DFT results

r2SCAN gives the (111) facet of germanium-I (H-terminated 9.8 Å slab) (remark: doubtful: it includes the strain energy of another functional's geometry) a γ (relative to bulk and molecular H2) of 0.306 J m⁻². rSCAN gives the (111) facet of c-elemental silicon (H-terminated 12.5 Å slab) (remark: doubtful: it includes the strain energy of another functional's geometry) a γ (relative to bulk and molecular H2) of 0.101 J m⁻². PBEsol predicts that the (001) facet of SiGe (space group C2/c, No. 15) (H-terminated 4.8 Å slab) has a γ (relative to bulk and molecular H2) of 0.229 J m⁻². PET-OMat-S (machine-learned potential) predicts that the (110) facet of 3C-carborundum (H-terminated 10.8 Å slab) has a γ (relative to bulk and molecular H2) of -0.188 J m⁻².